Computed values

MnPSe₄ in C2/m, 2D sheet, 1L | rVV10 | cleavage energy: 0.42 J/m²
Tl₅InS₄ in C2/m, 2D sheet, 2L | rev-vdW-DF2 | cleavage energy: 0.35 J/m²